First-principles data

When monoclinic (P21/c) ZrO2 with Ce on 6.25% of the cation sites (clamped to the polar phase's (001) plane at +3% biaxial strain, in its own lowest orientation, one quasi-random Zr30Ce2O64 cell) is calculated with HSE06 on r²SCAN+rVV10 geometries (remark: not checked against measurements), the energy above the polar Pca2_1 film is -116.1 meV per formula unit.
We ran r²SCAN+rVV10 on monoclinic ZrO2, space group P21/c, doped with calcium (6.25% of cation sites) and containing 3.12% compensating oxygen vacancies (in-plane lattice fixed to the polar phase's (001) plane at 0% biaxial strain, most stable orientation of this phase, one Zr30Ca2O62 special quasirandom structure) (remark: not checked against measurements; the polar phase is strongly distorted) and found that its energy above the polar Pca2_1 film is -11.6 meV per formula unit.
We ran DFT (LDA) on HfO2, orthorhombic Pbca, antipolar, V_O site fraction 3.12%, uncompensated (sharing the in-plane lattice of the polar phase's (111) film at +2% biaxial strain, in the orientation where its own energy is lowest, Hf32O62 computational cell) (remark: not checked against measurements) and found that its energy above the polar Pca2_1 film is -11.9 meV per formula unit.
We ran DFT (r2SCAN) on monoclinic (P21/c) Hf0.5Zr0.5O2 with Ba on 3.12% of the cation sites and compensating vacancies on 1.56% of the O sites (clamped to the polar phase's (001) plane at 0% biaxial strain, in its own lowest orientation, one quasi-random Zr16Hf15BaO63 cell) (remark: not checked against measurements) and found that its energy above the polar Pca2_1 film is -32.2 meV per formula unit.
When the P21/c phase of Hf0.5Zr0.5O2 (in-plane lattice fixed to the polar phase's (011) plane at +1% biaxial strain, most stable orientation of this phase, one Hf16Zr16O64 special quasirandom structure) is calculated with DFT (LDA) (remark: not checked against measurements), the energy above the polar Pca2_1 film is 75.7 meV per formula unit.
We ran HSE06 on r²SCAN+rVV10 geometries on tetragonal (P42/nmc) ZrO2 with Sr on 6.25% of the cation sites and compensating vacancies on 3.12% of the O sites (clamped to the polar phase's (111) plane at 0% biaxial strain, in its own lowest orientation, one quasi-random Zr30Sr2O62 cell) (remark: the same calculation in r2SCAN+rVV10 missed its lab check) and found that its energy above the polar Pca2_1 film is -4.5 meV per formula unit.
We ran r²SCAN+rVV10 on antipolar Pbca-ZrO2 with 6.25% of the host cations replaced by indium and 1.56% of the oxygen sites left vacant to compensate (in-plane lattice fixed to the polar phase's (111) plane at 0% biaxial strain, most stable orientation of this phase, one Zr30In2O63 special quasirandom structure) (remark: not checked against measurements) and found that its energy above the polar Pca2_1 film is -10.6 meV per formula unit.
When lanthanum-doped HfO2 in the polar Pca2_1 phase, La on 6.25% of cation sites with compensating V_O on 1.56% of O sites (in-plane lattice fixed to the polar phase's (111) plane at -2% biaxial strain, most stable orientation of this phase, one Hf30La2O63 special quasirandom structure) is calculated with DFT-PBEsol (remark: not checked against measurements), the energy above the polar Pca2_1 film is -1.0 meV per formula unit.
When monoclinic (P21/c) Hf0.5Zr0.5O2 with Zn on 3.12% of the cation sites and compensating vacancies on 1.56% of the O sites (clamped to the polar phase's (001) plane at -2% biaxial strain, in its own lowest orientation, one quasi-random Zr16Hf15ZnO63 cell) is calculated with DFT-PBEsol (remark: not checked against measurements), the energy above the polar Pca2_1 film is -42.6 meV per formula unit.
When polar orthorhombic (Pca21) ZrO2 with Ce on 12.5% of the cation sites (in-plane lattice fixed to the polar phase's (111) plane at -2% biaxial strain, most stable orientation of this phase, one Zr28Ce4O64 special quasirandom structure) is calculated with HSE06 on r²SCAN+rVV10 geometries (remark: not checked against measurements), the energy above the polar Pca2_1 film is -0.4 meV per formula unit.
We ran DFT (r2SCAN) on antipolar Pbca-Hf0.5Zr0.5O2 with 6.25% of the host cations replaced by lutetium and 1.56% of the oxygen sites left vacant to compensate (in-plane lattice fixed to the polar phase's (111) plane at -2% biaxial strain, most stable orientation of this phase, one Hf15Zr15Lu2O63 special quasirandom structure) (remark: not checked against measurements) and found that its energy above the polar Pca2_1 film is -11.9 meV per formula unit.
When polar orthorhombic (Pca21) HfO2 with Lu on 6.25% of the cation sites and compensating vacancies on 1.56% of the O sites (clamped to the polar phase's (111) plane at -2% biaxial strain, in its own lowest orientation, one quasi-random Hf30Lu2O63 cell) is calculated with DFT-PBEsol (remark: not checked against measurements), the energy above the polar Pca2_1 film is -0.8 meV per formula unit.
When N-doped tetragonal (P42/nmc) Hf0.5Zr0.5O2 with N on 3.12% of anion sites and charge-compensating O vacancies on 1.56% of O sites (in-plane lattice fixed to the polar phase's (001) plane at -2% biaxial strain, most stable orientation of this phase, one Hf16Zr16O61N2 special quasirandom structure) is calculated with DFT (LDA) (remark: the same calculation in r2SCAN+rVV10 missed its lab check), the energy above the polar Pca2_1 film is 3.1 meV per formula unit.
When antipolar orthorhombic (Pbca) ZrO2 with Lu on 6.25% of the cation sites and compensating vacancies on 1.56% of the O sites (clamped to the polar phase's (111) plane at 0% biaxial strain, in its own lowest orientation, one quasi-random Zr30Lu2O63 cell) is calculated with DFT (LDA) (remark: not checked against measurements), the energy above the polar Pca2_1 film is -9.2 meV per formula unit.
We ran DFT-PBEsol on polar orthorhombic (Pca21) ZrO2 with Sc on 12.5% of the cation sites and compensating vacancies on 3.12% of the O sites (clamped to the polar phase's (001) plane at -2% biaxial strain, in its own lowest orientation, one quasi-random Zr28Sc4O62 cell) (remark: not checked against measurements; the polar phase is strongly distorted) and found that its energy above the polar Pca2_1 film is -22.7 meV per formula unit.
We ran DFT-PBEsol on antipolar Pbca-ZrO2 with 3.12% of the host cations replaced by zinc and 1.56% of the oxygen sites left vacant to compensate (in-plane lattice fixed to the polar phase's (001) plane at -2% biaxial strain, most stable orientation of this phase, one Zr31ZnO63 special quasirandom structure) (remark: not checked against measurements) and found that its energy above the polar Pca2_1 film is -35.3 meV per formula unit.